r2SCAN-D4//ωB97X-D3(BJ) predicts that the electron-induced loss of a singly charged chlorine cation from gas-phase PtCl2(CO)2 leaving neutral PtCl(CO)2 and 2 free electrons (remark: not checked against measurements) has a thermochemical threshold energy at 0 K of 16.40 eV. r2SCAN+rVV10 on rescaled rev-vdW-DF2 geometries gives F substituting for one Al atom at a depth of 2.2 Å in Al/Rh-terminated RhAl(110) (F relaxes off the site) (remark: the same calculation in rev-vdW-DF2 missed its lab check on pure metals) a substitution energy (F taken from gaseous HF minus ½ H2, Al returned to solid Al) of 5.31 eV and a segregation energy (from the like site 4.3 Å deep, negative if this site is favored) of 0.01 eV. BEEF-vdW + harmonic transition-state theory on rescaled rev-vdW-DF2 geometries and vibrations gives diffusion of subsurface C toward the stepped Ir(211) surface (1.4 C atoms/nm², from its most stable site up to 2.15 Å deep to that on the surface) a log10 of the rate constant in s⁻¹ (200 °C) of 12.3, a log10 of the rate constant in s⁻¹ (300 °C) of 12.4 and a log10 of the rate constant in s⁻¹ (400 °C) of 12.5. rev-vdW-DF2 gives Mo(CO)2(ads) on N-precovered Mo(110) with an N areal density of 10.7 × 10^14 cm⁻² (1.12 nm² cell) (remark: the surface itself rearranges; the layer has a lower arrangement that the search missed) a shortest bond from adsorbate Mo to surface Mo of 2.59 Å, a longest Mo-C bond length within the adsorbate of 2.08 Å and a longest C-O bond length within the adsorbate of 1.17 Å. r2SCAN + transition-state theory gives an O vacancy binding two H atoms in amorphous In-Ga-Zn-O (In:Ga:Zn = 4:2:3) (mean over sites) (remark: a learned potential made the glass; not checked against measurements; in r2SCAN it would probably ionise first at some sites) a log10 of the lowest-barrier hop's rate per second (charge 0, H moves among the metals, at 100 °C) of 4.9, a log10 of the lowest-barrier hop's rate per second (charge 0, H moves among the metals, at 250 °C) of 7.3 and a log10 of the lowest-barrier hop's rate per second (charge 0, H moves among the metals, at 400 °C) of 8.3. HSE06 (relaxed in HSE06) gives a doubly H-occupied O vacancy in amorphous gallium zinc oxide (Ga/Zn = 2/1) (8 sampled sites that can trap electrons, Fermi level at the conduction band minimum) (remark: a learned potential made the glass; not checked against measurements) a share of sites whose stable charge is 0 of 62 % and a share of sites whose stable charge is +2 of 38 %. HSE predicts that C on N's site in Si2N2O (space group Cmc21) (charge 0, spin 1/2, about C1 symmetry, nucleus: O with 2 Si at 1.62 Å, 2.76 Å from the atom with the most spin) has an isotropic ¹⁷O hyperfine coupling a of -19.0 MHz, an axial ¹⁷O hyperfine coupling b (A∥ = a + 2b) of -3.17 MHz, a quadrupole coupling eQVzz/h of ¹⁷O of -5.17 MHz, a field-gradient asymmetry η of 0.14, a net spin on the atom (in its Voronoi cell) of 0.021 electrons and a net s spin on the atom (in its PAW sphere) of 0.002 electrons. DFT-LDA gives wurtzite GaN doped with 16.7% B on the cation sites ((0001) film at +1% biaxial strain, one quasi-random Ga40B8N48 cell, uniform polarization reversal through the layered hexagonal structure) a spontaneous polarization (half the charge switched along c) of 141.9 μC/cm². optB88-vdW//rev-vdW-DF2 gives the reaction 2 Ni(dmap)2(g) + 2 SiHCl3(g) → Ni2Si(s) + 4 CH3N(CH3)CH2C(CH3)O(g) + SiCl4(g) + 2 H2(g) + 2 HCl(g) (dmap: 1-dimethylamino-2-propoxide) (remark: this method missed its lab check, putting depositions too far uphill) an electronic reaction energy of 2.40 eV, a reaction free energy with each gas at 1 bar (200 °C) of -2.63 eV, a reaction free energy with each gas at 1 bar (300 °C) of -3.53 eV and a reaction free energy with each gas at 1 bar (400 °C) of -4.44 eV. optB88-vdW//rev-vdW-DF2 gives the reaction Ir(C2H4)2Cp(g) + 2 Al(C2H5)3(g) → IrAl(s) + Al(C2H5)2Cp(g) + 5 C2H4(g) + C2H6(g) + H2(g) (remark: this method missed its lab check, putting depositions too far uphill) an electronic reaction energy of -0.34 eV, a reaction free energy with each gas at 1 bar (200 °C) of -3.94 eV, a reaction free energy with each gas at 1 bar (300 °C) of -4.60 eV and a reaction free energy with each gas at 1 bar (400 °C) of -5.25 eV. RPBE//r2SCAN+rVV10 gives the reaction Ga(CO)* + 3 F* → Ga vacancy + GaF3(CO)(g) at a top Ga atom (originally bonded to 3 F and 2 O) on fluorinated β-Ga2O3 (010) surface with an F coverage of 11.6 nm⁻² (1.37 nm² cell) (remark: not checked against measurements; the surface is metastable, as it has a lower form) a desorption energy of the etch product of 2.17 eV. r²SCAN gives a Zn atom (bonded to 5 O; 3.48 Å from the defect) at an O vacancy (charge 0; the missing O was bonded to 2 Ga and 1 Zn; nearest metals Ga at 2.3 Å, Zn at 2.7 Å, Ga at 3.1 Å, Ga at 3.2 Å and Zn at 3.5 Å) in am-InGaZnO4 (remark: such values missed their lab check; a learned potential made the glass; includes a lasting rearrangement of the glass) a quadrupole coupling C_Q of ⁶⁷Zn of 10.9 MHz and a field-gradient asymmetry η of 0.55. DD-r2SCAN predicts that boron at an interstitial site in 4H-SiC (net spin 0 μB at charge +3 and 1 μB at charge +2, in a metastable form at charge +2) (remark: such values missed their lab check) has a vertical photoionization energy (electron release from charge +2) of 2.97 eV and a vertical emission energy if radiative (hole capture at charge +2) of 0.53 eV. one-shot HSE06 on r2SCAN+rVV10 orbitals and geometries predicts that a slab model of the orthorhombic Pca21 Hf0.5Zr0.5O2 (101) surface (free-standing, 8 cation layers) (polar axis c, Hf and Zr in alternate planes, with 1 H2O taken up on each face per 37 Å² cell) (remark: not checked against measurements; it may have no barrier to the lower form; sensitive to the arrangement of H; only metastable) has a change in ionisation energy from the bare film (from the bulk band edge, mean of both faces) of 0.27 eV. ωB97X-D3(BJ) gives the reactant complex of the gas-phase ligand exchange Si(CH3)3(N(CH3)2) + Al(CH3)3 → Si(CH3)4 + Al(N(CH3)2)(CH3)2 (singlet) an entropy at 298 K and 1 bar relative to the separated reactants of -214.5 J/(mol K) and a total Hirshfeld charge on the first reactant's atoms of 0.33 e. r²SCAN predicts that monoclinic (P21/c) Hf0.5Zr0.5O2 (clamped to the polar phase's (111) plane at +3% biaxial strain, in its own lowest orientation, one quasi-random Hf16Zr16O64 cell) (remark: not checked against measurements) has an energy relative to the polar Pca21 film of -54.2 meV per formula unit.